DFT results

Task: estimate the DFT (PBEsol) result for a NdNi2P2(100) slab (I4/mmm) (3.9 Å thin film).
Answer: total magnetic moment per atom 0.72 μB per atom

Q: What does DFT (PBEsol) give for a SrCuCo2F8(010) slab (Cmmm) (7.2 Å thin film)?
A: The total magnetic moment per atom is 0.58 μB per atom.

Q: What does hybrid DFT (HSE06) give for PuGe3 (Pm-3m) (remark: not the ground state)?
A: The total magnetic moment per atom is 1.29 μB per atom.

Task: estimate the DFT (PBEsol) result for a Sc3MnNi2(110) slab (P4/mmm) (6.6 Å thin film).
Answer: total magnetic moment per atom 0.46 μB per atom

Task: estimate the PBEsol+SOC result for Fe4CoAl2 (R-3m).
Answer: total magnetic moment per atom 1.07 μB per atom

Task: estimate the DFT-LDA result for the (100) surface of VPt7 (I4/mmm) (7.8 Å film).
Answer: total magnetic moment per atom 0.04 μB per atom

Q: What does DFT-LDA give for Zr6Fe7 (R-3m)?
A: The total magnetic moment per atom is 0.74 μB per atom.

Q: What does DFT-LDA give for BaWFeP2 (I-4m2)?
A: The total magnetic moment per atom is 0.39 μB per atom.

Q: What does DFT-LDA give for the (110) surface of Mn2IrAl (F-43m) (6.2 Å film)?
A: The total magnetic moment per atom is 1.85 μB per atom.

Q: What does DFT (r2SCAN) give for a Hf2CrIn(110) slab (P4/mmm) (6.9 Å thin film) (remark: doubtful)?
A: The total magnetic moment per atom is 0.61 μB per atom.

Task: estimate the DFT (r2SCAN) result for a TiHg(110) slab (P4/mmm) (12.7 Å thin film).
Answer: total magnetic moment per atom 0.66 μB per atom

Task: estimate the DFT (r2SCAN) result for U4PdPt3Au16 (P-43m).
Answer: total magnetic moment per atom 0.45 μB per atom

Q: What does hybrid DFT (HSE06) give for a LiSr2RuO6(100) slab (I4/m) (5.4 Å thin film)?
A: The total magnetic moment per atom is 0.10 μB per atom.

Q: What does BLYP give for a MnHfSb2(10-10) slab (P-3m1) (13.7 Å thin film)?
A: The total magnetic moment per atom is 0.87 μB per atom.

Q: What does DFT-LDA give for a Rh4Co(001) slab (C2/m) (16.8 Å thin film)?
A: The total magnetic moment per atom is 0.40 μB per atom.

Q: What does HSEsol give for an Ag2Cr2TiSe6(10-10) slab (P-31m) (10.8 Å thin film)?
A: The total magnetic moment per atom is 0.55 μB per atom.

Q: What does HSE12s give for a Fe4Pt2Pd3(100) slab (C2/m) (16.0 Å thin film)?
A: The total magnetic moment per atom is 1.69 μB per atom.

Task: estimate the hybrid DFT (HSE06) result for the (110) surface of FePt5 (P4/mmm) (7.7 Å film).
Answer: total magnetic moment per atom 0.79 μB per atom

Task: estimate the r2SCAN+SOC result for fluorite NpO2.
Answer: total magnetic moment per atom 0.96 μB per atom

Task: estimate the hybrid DFT (HSE06) result for the (100) surface of Co2Pt (Pnma) (10.3 Å film) (remark: doubtful: the cells may be in different spin or electronic states, so their differences needn't come from the stated change).
Answer: total magnetic moment per atom 1.55 μB per atom

Q: What does r2SCAN+rVV10 give for a MnGa2O4(110) slab (C2/m) (5.7 Å thin film) (remark: not the ground state)?
A: The total magnetic moment per atom is 0.71 μB per atom.

Q: What does DFT (PBEsol) give for a WCo2Ni(100) slab (I-4m2) (5.3 Å thin film)?
A: The total magnetic moment per atom is 0.38 μB per atom.

Q: What does SCAN+rVV10 give for a (110) surface slab of CrIr4 (~8 Å slab cut parallel to {210} of the cubic parent structure, with Co occupying the outermost Ir sites)?
A: The total magnetic moment per atom is 0.84 μB per atom.

Q: What does LAK give for La3CrO (Pm-3m)?
A: The total magnetic moment per atom is 0.74 μB per atom.

Q: What does HISS give for Co3PdNi2 (P4/mmm)?
A: The total magnetic moment per atom is 1.29 μB per atom.

Q: What does DFT (PBEsol) give for an ErSnGe(001) slab (Cmcm) (4.0 Å thin film)?
A: The total magnetic moment per atom is 0.86 μB per atom.

Q: What does DFT (PBEsol) give for an ErOs2Si2(100) slab (I4/mmm) (6.2 Å thin film)?
A: The total magnetic moment per atom is 0.50 μB per atom.

Q: What does MS0 give for KNaLi2Ti2Cr2Se8 (C2/m)?
A: The total magnetic moment per atom is 0.50 μB per atom.

Q: What does DFT (PBEsol) give for a SrCoNiP2(100) slab (I-4m2) (5.7 Å thin film)?
A: The total magnetic moment per atom is 0.00 μB per atom.

Task: estimate the PBEsol+SOC result for an YFeF6(001) slab (Fm-3m) (12.3 Å thin film).
Answer: total magnetic moment per atom 0.62 μB per atom

Q: What does DFT-LDA give for the (101) surface of VIr2 (I41/amd) (11.2 Å film)?
A: The total magnetic moment per atom is 0.00 μB per atom.

Task: estimate the DFT (PBEsol) result for a Hf3TaFe4(110) slab (P4/mmm) (4.3 Å thin film).
Answer: total magnetic moment per atom 0.30 μB per atom